Simulation summary

compound  case  functional  kinetic energy of the TiO along the normal (at 8.77 fs) [eV]  kinetic energy of the TiO along the normal (at 18.26 fs) [eV]  kinetic energy of the TiO along the normal (at 28.79 fs) [eV]  kinetic energy of the TiO along the normal (at 41.56 fs) [eV]  kinetic energy of the TiO along the normal (at 54.63 fs) [eV]  kinetic energy of the TiO along the normal (at 74.28 fs) [eV]
TiN(100), initially bare, with N swapped for 2 O at 8.4 nm⁻²  recoil ejection of TiO from the surface, 12.57 eV outward normal kick, whole TiO moiety with shared ligands, anchored by 1 Ti-N, 3 Ti-O and 2 O-Ti bonds, Ti 2.55 Å below the highest atom, 0.71 nm² cell, 0 K, 1 trajectory  r2SCAN molecular dynamics  11.14  9.21  6.67  4.33  2.85  1.76